Computed values

## pristine AlN (10-10) facet, N atom (in C4H13N2Si; bonded to 2 C and Si, and to Al of the surface) of reacted SiH(NMe2)3 (split into C4H13N2Si (on Al and N) and C2H6N (on Al)), coverage = 1.08/nm2
HSE06 ΔSCF on r2SCAN+rVV10 geometries results
remark: not checked against measurements; other products may be lower
N 1s CLS (ref.: N bonded to 2 C and Si in SiH(NMe2)3 gas): 0.61 eV

## reaction MoF6(g) + 3 H2O(g) → Mo(s) + 3/2 O2(g) + 6 HF(g)
CCSD(T) with measured sublimation enthalpies results
enthalpy change of the reaction at 298 K: 6.57 eV

## GaAs, point defect Zr_{Ga}, charge state +1, free-carrier scattering neglected, defect concentration 1 × 10²⁰ cm⁻³
r2SCAN + T-matrix and Boltzmann transport results
remark: this method missed its lab check on dopants that give free carriers; the defect's scattering is probably a little low
mean phonon relaxation rate due to defect scattering at 0.5 THz: 0.089 ns⁻¹
mean phonon relaxation rate due to defect scattering at 1 THz: 1.9 ns⁻¹
mean phonon relaxation rate due to defect scattering at 1.5 THz: 19 ns⁻¹
mean phonon relaxation rate due to defect scattering at 2 THz: 110 ns⁻¹
mean phonon relaxation rate due to defect scattering at 3 THz: 43 ns⁻¹
mean phonon relaxation rate due to defect scattering at 4 THz: 6.5 ns⁻¹

## IrAl (Pm-3m, No. 221), self-supporting film (orientation (110), thickness 1.06 nm), thickness: 5 atomic layers, top-side adsorbate: ordered O at 7.9 atoms/nm², temperature: 300 K, transport direction: [1-10]
RPBE on rescaled r2SCAN geometries results
remark: not checked against measurements
ballistic conductance per unit width for a Fermi level shift of -0.2 eV: 3.90 G₀/nm
ballistic conductance per unit width for a Fermi level shift of -0.1 eV: 4.01 G₀/nm
ballistic conductance per unit width for a Fermi level shift of +0.1 eV: 3.92 G₀/nm
ballistic conductance per unit width for a Fermi level shift of +0.2 eV: 3.84 G₀/nm

## gas-phase reaction SiMe3Cl → SiMe2Cl + Me
PBE0-D3(BJ) results
reactant Si-C distance to the leaving group: 1.862 Å
total Wiberg-Mayer bond order to the dissociating ligand: 0.89
relaxed bond stiffness (inverse compliance) of the bond being cleaved: 295 N/m
Q_Bader(L), L = leaving ligand, reactant geometry: -0.69 e
vertical bond dissociation energy, electronic energy only: 425 kJ mol⁻¹

## gaseous HfF2, name: hafnium difluoride
B2GP-PLYP-D3(BJ)//ωB97X-D3(BJ) results
remark: not checked against measurements; the spin-orbit correction may lower a closed shell slightly too much
vertical ionization potential: 7.94 eV
ionization energy (adiabatic): 7.68 eV
E(neutral) − E(anion) with both at the neutral equilibrium geometry: 0.68 eV
EA (adiabatic): 0.83 eV

## clean Ru(0001) surface, reaction [C6H13S]* + Hf(NMe2)4 → NMe2* + [C6H13S]Hf(NMe2)3 (Hf(NMe2)4 = tetrakis(dimethylamido)hafnium) at a full inhibitor layer of hexanethiol (bound by HexSH → C6H13S* + ½ H2; 5.7 per nm²), less one molecule per cell,, cell footprint 1.57 nm²
optB88-vdW//r2SCAN+rVV10 results
remark: not checked against measurements; from a constrained structure, not a true saddle
E_TS relative to the separated reactants: 4.19 eV
activation energy from the adsorbed state: 5.16 eV

## wurtzite GaN (P63mc), Re on Ga's site
HSE06 results
zero-phonon transition energy for hole capture by the q = +1 defect: 2.03 eV
d_FC (hole capture, initial charge state +1): 0.54 eV
average phonon energy for hole capture in charge state +1: 75 meV
HR factor S, lower limit (h⁺ capture, charge state +1): 7.1
classical NMP hole-capture barrier (initial charge state +1): 1.04 eV
emission peak energy for radiative hole capture in charge state +1: 1.49 eV